- Zr5NiSb3 [P63/mcm]: LDA N(E) within ~0.4 eV of EF 0.685 states/eV per atom
- rhombohedral Al2InP3 [R3, rhombohedral], neutral V_P (site 1 of 4), cell size N_atoms = 48: HSE06 calculated largest energy gap near the Fermi level 1.655 eV, calculated HOMO-LUMO gap 0.000 eV, total spin magnetic moment of the cell 1 Bohr magnetons, largest local magnetic moment (spin contribution) 0.084 Bohr magnetons
- monoclinic SrAsH [P21/m, monoclinic]: BEEF-vdW average electron effective mass 0.44 m_e
- Ba4CaZn, (101) film, about 8 Å thick (on the ordered crystal's own axes), with Sr for the outermost Ba: r2SCAN N(E) within ~0.2 eV of EF 1.564 states/eV per atom
- In2AuNi, (11-20)-oriented slab, thickness ~8 Å, Sn replacing the outermost In atoms: MGGAC N(E) within ~0.2 eV of EF 0.523 states/eV per atom
- Y2CuAs2, (11-20) film, about 8 Å thick (on the ordered crystal's own axes): PBEsol unit cell dimension a 7.063 Å, lattice constant b 14.09 Å, mean nearest-neighbor separation 2.618 Å, geometric thickness (center to center of the outermost atoms) 6.370 Å
- Y5Ge3 [P63/mcm], Zn substituting for Ge, 1 in 12: r²SCAN+SOC N(E) within ~0.4 eV of EF 0.576 states/eV per atom
- tetragonal ZnAu2Pt [P4mm, tetragonal], Hg_Zn, sublattice concentration 1/8: PBEsol N(E) within ~0.4 eV of EF 0.309 states/eV per atom
- tetragonal OsCs2Cl5Br [I4mm, tetragonal], (100) surface, 14.6 Å thick: HSE06 electron affinity 4.91 eV
- rhombohedral Sr2AsCl [R-3m, rhombohedral]: PBEsol elastic stiffness c13 19.26 GPa, elastic stiffness c33 39.22 GPa, elastic stiffness c44 18.89 GPa, Hill-averaged Poisson ratio 0.247, longitudinal wave speed cL in a polycrystal 3.775 km/s, aggregate shear-wave velocity VS 2.188 km/s
- RuIrCo [I4mm], Pd substituting for Ru, 1 in 9: PET-OMat-S (machine-learned potential) ΔE_sub 0.21 eV
- tetragonal Al2Au7Mg [I4/mmm, tetragonal]: vdW-DF3-opt1 (remark: doubtful: it includes the strain energy of another functional's geometry) ΔEf -0.35 eV/atom
- TiNiGe [P4/nmm], Nb substituting for Ti, 1 in 8: HSE06 N(E) within ~0.4 eV of EF 0.360 states/eV per atom
- tetragonal Zn2Be2STe3 [P-4m2, tetragonal], In_Be, sublattice concentration 1/8: r2SCAN ΔE_sub 1.10 eV
- Zr2PdAl [P4/mmm], (110) surface, 8.5 Å film: HSE06 calculated Eg 0.00 eV
- Nb4Mo5 [I4/mmm], V substituting for Nb, 1 in 12: HSE06 N(E) within ~0.4 eV of EF 0.494 states/eV per atom
- monoclinic Cd3Mg3S4Te2 [Pm, monoclinic]: HSE06 unit cell dimension a 7.325 Å, lattice constant b 4.259 Å, cell parameter along the c axis 10.43 Å
- orthorhombic PdY2Ge [Amm2, orthorhombic], (010) surface, 11.6 Å thick: rMS-RPBEl N(E) within ~0.2 eV of EF 0.693 states/eV per atom
- InSb5Te9 [P3m1]: vdW-DF3-opt1 ΔEf -0.14 eV/atom
- rhombohedral Sn2Au9W [R3, rhombohedral], two widely spaced dopants: r²SCAN+D3(BJ)-ATM+SOC N(E) within ~0.4 eV of EF 0.459 states/eV per atom
- β-B3Si, O_B (site 2 of 4), sublattice concentration 1/48: PBEsol (remark: doubtful: the cell isn't fully relaxed) ΔE_sub 1.07 eV
- Ca2La2Pd2CuAg [Cm]: AM05 (remark: doubtful: it includes the strain energy of another functional's geometry) energy relative to the composition-weighted average of CaLaPdCu and CaLaPdAg in their Amm2 forms 2.795 meV/atom
- ThIrAl [P31m], Ni substituting for Ir (next to 3 Al and 6 Th), 1 in 9: r²SCAN+rVV10 N(E) within ~0.4 eV of EF 0.578 states/eV per atom
- trigonal Ti4ZrHfN6 [P3m1, trigonal], neutral Hf_Ti (site 1 of 4), cell size N_atoms = 48: HISS N(E) within ~0.4 eV of EF 0.306 states/eV per atom
- trigonal Al4In2N5As [P3m1, trigonal], neutral V_Al (site 2 of 4), pure-element reservoirs, 48-atom supercell: LDA (remark: doubtful: it includes the strain energy of another functional's geometry) defect formation enthalpy ΔHf 0.81 eV
- rhombohedral BiSc2Te [R-3m, rhombohedral], (11-20) surface, 6.2 Å thick: r2SCAN N(E) within ~0.2 eV of EF 0.500 states/eV per atom
- trigonal Tl9Pd13 [P-3m1, trigonal], neutral V_Tl (site 2 of 3), cell size N_atoms = 44: GAM N(E) within ~0.4 eV of EF 0.404 states/eV per atom
- tetragonal USbBi [P4/nmm, tetragonal]: r2SCAN N(E) within ~0.4 eV of EF 0.964 states/eV per atom, largest local magnetic moment (spin contribution) 2.275 Bohr magnetons
- tetragonal AlFe2 [I41/amd, tetragonal]: PET-OMat-S (machine-learned potential) ΔEf -0.22 eV/atom
- tetragonal Al3Ga3P4As2 [P-4m2, tetragonal], neutral V_Al (next to 4 P), cell size N_atoms = 24: HSE06 calculated largest energy gap near the Fermi level 1.716 eV, calculated HOMO-LUMO gap 0.000 eV
- orthorhombic KO [Cmce, orthorhombic], (110) surface, 9.6 Å thick: HISS calculated Eg^dir 3.125 eV
- Cu3Al [Pmmn], Na substituting for Al, 25% Na: HSE12 N(E) within ~0.4 eV of EF 0.216 states/eV per atom